At the r²SCAN+U level, LiMn₂O₂(PO₄) [P1̄] (element: Li) shows a calculated band gap with all the Li removed of 1.65 eV.
When LiMgAlH6 (P321) is measured, the formation enthalpy is -186.4 kJ/mol. At the DFT (r2SCAN) level, LiMgAlH₆ [P4̄2₁m] shows an energy of formation of -0.23 eV/atom.
According to r²SCAN+U, ZnNi₂Co₂O₅ [R3̄m] has a net moment of 0.00 μB/atom.
According to hybrid DFT (HSE06), PdPtI4 [P-1] has a calculated least direct gap of 1.52 eV.